DFT results

According to AM05, trigonal ZnCd5S3Se3 (space group #156) (-2.25% biaxial strain in the (10-10) plane) has a calculated band gap of 0.84 eV.

At the HSE06 level, tetragonal SnHg2S2Te (space group #139) (at 3 GPa) shows a calculated band gap of 0.00 eV.

According to LDA, hexagonal Ni15Pt (space group #187) (remark: doubtful: it includes the strain energy of another functional's geometry) has a formation energy of 0.04 eV/atom.

At the SevenNet-0 (machine-learned potential) level, rhombohedral AgSrCl6 (space group #166) shows a formation energy of -1.02 eV/atom.

According to DSH, triclinic C16H20S2 (space group #2) has a calculated band gap of 4.69 eV.

According to HSE06, rhombohedral Cu4Fe3 (space group #146) has a calculated band gap of 0.00 eV.

According to HSE06, trigonal SiBi4Se7 (space group #164) (-4.5% biaxial strain in the (0001) plane, other dimensions held) has a calculated smallest direct gap of 0.582 eV.

At the r2SCAN level, tetragonal HgLiRbTe2 (space group #119) (on the lattice of CsLiHgTe2) shows a shear modulus (Hill average) of 7.77 GPa, a Young's modulus (Hill average) of 19.90 GPa, an elastic constant C11 of 40.32 GPa, an elastic constant C12 of 2.33 GPa and an elastic constant C13 of 6.84 GPa.

According to r2SCAN, half-Heusler BiNiY (+2% biaxial strain in the (001) plane, other dimensions held) has a mean distance to the nearest neighbour of 2.831 Å, a shortest distance from Bi to its first shell of neighbours of 2.831 Å and a longest distance from Bi to its first shell of neighbours of 2.831 Å.

At the PBEsol level, rhombohedral Al2NiCo4Ru (space group #166) shows a density of states within about 0.2 eV of the Fermi level of 0.853 states/eV per atom, a spin polarisation near the Fermi level of -43.74 % and a largest spin moment on one atom of 1.316 μB.

At the r2SCAN level, monoclinic Ti3PbO7 (space group #11) (-2% uniaxial strain along [100]) shows an energy relative to the unstrained cell of 3.110 meV/atom and a uniaxial stress, positive in tension of -3.934 GPa.

According to rVV10, thiourea (CH4N2S) phase VI (space group #62) (at 4 GPa) has a calculated smallest direct gap of 2.927 eV.